First-principles data

Q: What does r2SCAN+rVV10 give for C<sub>12</sub>H<sub>16</sub>N<sub>3</sub>O<sub>2</sub> (C2/c)?
A: The width of the fully spin-polarized energy window below the VBM is 1.37 eV and the conduction band edge splitting ΔE<sub>c</sub> between spin channels is 0.51 eV.

Q: What does r2SCAN+U give for Br<sub>6</sub>Na<sub>3</sub>Np (P2<sub>1</sub>/c)?
A: The width of the fully spin-polarized energy window below the VBM is 1.52 eV and the conduction band edge splitting ΔE<sub>c</sub> between spin channels is 0.77 eV.

Task: estimate the r2SCAN+U result for Cr<sub>2</sub>O<sub>13</sub>P<sub>4</sub> (P2<sub>1</sub>/c).
Answer: width of the fully spin-polarized energy window below the VBM 0.88 eV and conduction band edge splitting ΔE<sub>c</sub> between spin channels 0.94 eV

Task: estimate the r2SCAN+rVV10 result for AcNa<sub>2</sub>PuSe<sub>4</sub> (P2/m).
Answer: width of the fully spin-polarized energy window below the VBM 1.09 eV and conduction band edge splitting ΔE<sub>c</sub> between spin channels 0.96 eV